Calculated properties

Within DFT-LDA, orthorhombic vanadium(V) oxide (space group Pmmn) is found to have a maximum distance from O to its first-shell neighbors of 2.020 angstrom.

MgZn2O3 (space group C2/m) (+1.5% biaxial strain in the (001) plane) was studied in DFT (PBEsol), where its maximum distance from O to its first-shell neighbors equals 2.164 angstrom and its ε_⊥ (normal to the (001) plane) equals -1.056 %.